Simulation summary

monoclinic AlB3N4 (space group #6), -1.5% uniaxial strain along [001] | rev-vdW-DF2 | mean atomic volume 7.5 Å³ per atom
orthorhombic FrCs3I4 (space group #65), on the lattice of FrCs3Br4 | HSEsol | calculated energy gap 4.91 eV